Simulation summary

Pca2₁ HfO2 with 6.25% Ti on the cation sites, +1% biaxially strained (111) film, disorder represented by a single Hf30Ti2O64 SQS, concerted polarization flip along the tetragonal pathway by r²SCAN+rVV10 (remark: the tetragonal structure is distorted) → mean anion displacement relative to the cations 0.544 Å, mean effective charge of an anion over its switching displacement -1.94 e
polar orthorhombic (Pca21) ZrO2 with Y on 3.12% of the cation sites, Ga on 3.12% of the cation sites and compensating vacancies on 1.56% of the O sites, stress-free, one quasi-random Zr30YGaO63 cell, uniform polarization reversal with the polar and spacer layers swapping roles by r²SCAN+rVV10 → mean anion displacement relative to the cations 0.517 Å, mean effective charge of an anion over its switching displacement -1.97 e
polar orthorhombic (Pca21) ZrO2 with Y on 6.25% of the cation sites, Ge on 3.12% of the cation sites and compensating vacancies on 1.56% of the O sites, stress-free, one quasi-random Zr29Y2GeO63 cell, uniform polarization reversal with the polar and spacer layers swapping roles by r²SCAN+rVV10 → mean anion displacement relative to the cations 0.495 Å, mean effective charge of an anion over its switching displacement -1.97 e
polar orthorhombic (Pca21) HfO2 with Al on 12.5% of the cation sites and Ta on 12.5% of the cation sites, stress-free, one quasi-random Hf24Al4Ta4O64 cell, uniform polarization reversal with oxygen crossing the cation planes, through Pbcm by r²SCAN+rVV10 → mean anion displacement relative to the cations 0.835 Å, mean effective charge of an anion over its switching displacement -2.03 e
vacancy-compensated Sm-doped Pca2₁ Hf0.5Zr0.5O2, Sm on 6.25% of cation sites and vacancies on 1.56% of O sites, unstressed, one Hf15Zr15Sm2O63 SQS, uniform polarization inversion, SA-type oxygen displacement across the cation planes, Pbcm structure on the path by r²SCAN+rVV10 → mean anion displacement relative to the cations 0.700 Å, mean effective charge of an anion over its switching displacement -2.03 e
polar orthorhombic (Pca21) HfO2 with Gd on 6.25% of the cation sites and Ta on 6.25% of the cation sites, stress-free, one quasi-random Hf28Gd2Ta2O64 cell, uniform polarization reversal with the polar and spacer layers swapping roles by r²SCAN+rVV10 → mean anion displacement relative to the cations 0.573 Å, mean effective charge of an anion over its switching displacement -1.95 e
wurtzite-structure GaN with 12.5% cation-site occupancy by zirconium and 4.17% charge-compensating metal-site vacancies, σ = 0, Ga40Zr6N48 SQS (one configuration), homogeneous P reversal, wurtzite → h-BN-like → inverted wurtzite by r²SCAN+rVV10 → mean anion displacement relative to the cations 1.189 Å, mean effective charge of an anion over its switching displacement -2.97 e
ZrO2 (polar orthorhombic, No. 29) doped with Sc and Nb on 6.25% and 6.25% of the cation sites respectively, no applied stress, Zr28Sc2Nb2O64 quasirandom supercell (one configuration), homogeneous reversal via polar-spacer layer interchange by r²SCAN+rVV10 → mean anion displacement relative to the cations 0.572 Å, mean effective charge of an anion over its switching displacement -1.98 e